DFT results

| formula | symmetry | method | net magnetization [μ_B/atom] |
|---|---|---|---|
| Ba$_{2}$ZrRuO$_{6}$ | P4/mmm | PBEsol | 0.18 |